{"compound": "monoclinic YNb2O6", "space_group": "No. 12", "method": "r2SCAN meta-GGA", "mean density of states in a window of roughly ±0.2 eV centred on EF [states/eV per atom]": 0.439}
{"compound": "tetragonal Zr2Si", "space_group": "No. 140", "method": "r2SCAN meta-GGA", "mean density of states in a window of roughly ±0.4 eV centred on EF [states/eV per atom]": 0.522}
{"compound": "CaPdBi", "system": "(110) film, about 7 Å thick, with Sr for the outermost Ca", "method": "DFT (PBEsol)", "average nearest-neighbour interatomic distance [Å]": 2.830, "thickness between the outermost atoms [Å]": 5.234, "separation between a replacement atom and the closest atom in the rest of the thin film [Å]": 3.013}
{"compound": "δ1-MoN", "method": "r²SCAN+D3(BJ)-ATM", "mean density of states in a window of roughly ±0.4 eV centred on EF [states/eV per atom]": 0.550}
{"compound": "IrRh3", "space_group": "Pm-3m", "method": "r²SCAN+SOC", "E_form [eV atom⁻¹]": -0.02}
{"compound": "orthorhombic In3GaAl2Sb6", "space_group": "No. 25", "system": "P at the Sb position (PSb) (site 3 of 4), 1 in 24", "method": "r2SCAN meta-GGA", "ΔE_sub [eV]": -0.29}
{"compound": "rhombohedral InGa3ScAlN6", "space_group": "No. 146", "method": "PET-OMat-S (machine-learned potential)", "B0 [GPa]": 150}
{"compound": "tetragonal Ca2Pd3", "space_group": "No. 127", "method": "r²SCAN+SOC", "remark": "doubtful", "mean density of states in a window of roughly ±0.2 eV centred on EF [states/eV per atom]": 0.321}
{"compound": "rhombohedral Ta6Mo", "space_group": "No. 166", "system": "Nb at the Ta position (NbTa) (next to 3 Mo and 11 Ta), 1 in 24", "method": "DFT (PBEsol)", "ΔE_sub [eV]": 0.05}
{"compound": "monoclinic Ca2Hf3O8", "space_group": "No. 12", "method": "DFT (PBEsol)", "static dielectric constant": 15.1}
{"compound": "trigonal Rb2KRhCl6(11-20) surface", "space_group": "No. 164", "system": "10.5 Å film", "method": "sX-LDA", "theoretical smallest direct gap [eV]": 3.320}
{"compound": "Ir4P3N5", "space_group": "P1", "method": "HSE06 hybrid DFT", "mean nearest-neighbour distance of P [Å]": 1.647}
{"compound": "rhombohedral Ru6Pt(10-11) surface", "space_group": "No. 166", "system": "9.3 Å film", "method": "HSE06 hybrid DFT", "remark": "doubtful: it includes the strain energy of another functional's geometry", "specific surface energy [J m-2]": 3.00}
{"compound": "Ta3W5", "space_group": "Im-3m", "method": "r2SCAN meta-GGA", "B0 [GPa]": 275}
{"compound": "orthorhombic LaZrCu(001) surface", "space_group": "No. 63", "system": "12.3 Å film", "method": "BLYP", "remark": "doubtful: it includes the strain energy of another functional's geometry", "specific surface energy [J m-2]": 0.99}
{"compound": "tetragonal V4Al5", "space_group": "No. 139", "system": "W at the vanadium position (W_V), 1 in 12", "method": "r2SCAN meta-GGA", "ΔE_sub [eV]": 0.48}
{"compound": "monoclinic ScBiS2(010) surface", "space_group": "No. 15", "system": "5.5 Å film", "method": "r2SCAN meta-GGA", "specific surface energy [J m-2]": 0.62}
{"compound": "cubic MgHfZn2(110) surface", "space_group": "No. 225", "system": "9.1 Å film", "method": "r2SCAN meta-GGA", "remark": "doubtful", "mean density of states in a window of roughly ±0.2 eV centred on EF [states/eV per atom]": 0.559}
{"compound": "L10 CoPt", "system": "Ga at the Pt position (GaPt), 1 in 16", "method": "PBEsol+DMFT", "maximum PM-phase persistent d-shell moment [μ_B]": 1.402, "largest unscreened (instantaneous) d-shell local moment [μ_B]": 1.845}
{"compound": "monoclinic ordered HfS0.75Se1.25", "space_group": "No. 6", "system": "neutral Hf monovacancy (VHf) (site 1 of 4), 24-atom cell", "method": "HSEsol", "remark": "doubtful: the cell, or its vacuum, may be too small for this result", "theoretical widest gap in the density of states around EF [eV]": 0.921, "theoretical highest occupied to lowest unoccupied eigenvalue gap [eV]": 0.270}
{"compound": "trigonal Ga5AlAs6", "space_group": "No. 157", "system": "neutral antisite Ga on the As sublattice (GaAs) (site 2 of 3), 36-atom cell, from the pure elements", "method": "PET-MAD-S 1.6 (machine-learned potential)", "formation energy E_f [eV]": 2.38}
{"compound": "monoclinic Bi8Se3", "space_group": "No. 12", "system": "P at the Se position (PSe) (6-fold site), 1 in 9", "method": "DFT-LDA", "remark": "doubtful: it includes the strain energy of another functional's geometry", "ΔE_sub [eV]": 1.04}
{"compound": "tetragonal KNaMoO2F4(100) surface", "space_group": "No. 129", "system": "12.0 Å film", "method": "HISS", "remark": "doubtful: it includes the strain energy of another functional's geometry", "specific surface energy [J m-2]": 0.05}
{"compound": "tetragonal Sc2HfGe2(100) surface", "space_group": "No. 127", "system": "14.2 Å film", "method": "DFT (PBEsol)", "mean density of states in a window of roughly ±0.2 eV centred on EF [states/eV per atom]": 1.212}
{"compound": "tetragonal ScTi2Ir9", "space_group": "No. 123", "method": "PET-MAD-S 1.6 (machine-learned potential)", "B0 [GPa]": 249}
{"compound": "2H-VSe2", "system": "sheet, 2 layers", "method": "r²SCAN+D3(BJ)-ATM", "IP [eV]": 5.59}
{"compound": "orthorhombic Ga2Te5", "space_group": "No. 36", "system": "sheet, 1 layer", "method": "r²SCAN+D3(BJ)", "effective mass of electrons [mₑ]": 0.23}
{"compound": "rhombohedral MgGa2HfO6", "space_group": "No. 146", "method": "r2SCAN meta-GGA", "remark": "doubtful", "hole effective mass (harmonic mean over directions) [mₑ]": 2.272}
{"compound": "cubic K2NaZnF6(110) surface", "space_group": "No. 225", "system": "8.8 Å film", "method": "r2SCAN meta-GGA", "theoretical band gap [eV]": 0.00}
{"compound": "tetragonal Hf2Ge(101) surface", "space_group": "No. 140", "system": "10.2 Å film", "method": "DFT-LDA", "electron work function [eV]": 3.82}
{"compound": "MnPt5P", "space_group": "P4/mmm", "system": "Ag substituting for Pt (11-fold site), 1 in 20", "method": "PBEsol+DMFT", "maximum PM-phase persistent d-shell moment [μ_B]": 4.148, "largest unscreened (instantaneous) d-shell local moment [μ_B]": 4.225}
{"compound": "stannite Cu2HgSnSe4", "system": "Ag at the Cu position (AgCu), 1 in 8", "method": "PET-OMAD-S (machine-learned potential)", "ΔE_sub [eV]": 0.27}